Q: What does PBEsol ΔSCF on r2SCAN+rVV10 geometries give for a surface Ru atom (bonded to 2 H and 9 Ru; level with the adsorbate-free surface's top heavy atom; one of 3 alike) beside reacted CH3 (turned into CH4 (with H from the slab, with no bond to the surface)) on Ru(0001) with 1 ML of H in fcc sites (coverage 0.99 × 10¹⁴ cm⁻²) (remark: other products may be lower)?
A: The core-level Ru 3d5/2 binding energy (from the Fermi level, calibrated to one measured line) is 279.74 eV and the core-level Ru 3d5/2 binding-energy shift (relative to the substrate's own line) is -0.25 eV.

Task: estimate the RPBE ΔSCF on r2SCAN+rVV10 geometries result for a surface Ru atom (bonded to 6 Al and 4 Ru, and to Cl of the adsorbate; 0.1 Å above the adsorbate-free surface's top heavy atom; one of 2 alike) beside reacted AlMeCl2 (split into CH3AlCl (on Ru) and Cl (on Al and Ru)) on RuAl(110) (clean surface) (coverage 1.00 × 10¹⁴ cm⁻²) (remark: its lab check passed, but had no case like this; its calibration, in a metal, may not carry over; other products may be lower).
Answer: core-level Ru 3d5/2 binding energy (from the Fermi level, calibrated to one measured line) 278.66 eV